DFT results

Q: What does r²SCAN give for vanadium replacing Nb in potassium tantalum niobium oxide (K2TaNbO6) [No. 107] (substituted fraction x = 1/4)?
A: The unit cell dimension a is 5.642 angstrom, the c is 8.002 angstrom, the avg. dopant–NN distance (6 neighbors) is 1.946 angstrom and the volume change per atom is -0.910 %.

Q: What does HSE give for a (1 1 0)-oriented surface of Pt5Pd intermetallic [No. 123] (3.9 Å thick) (remark: doubtful: it includes the strain energy of another functional's geometry)?
A: The γ_surf is 2.0 J m-2.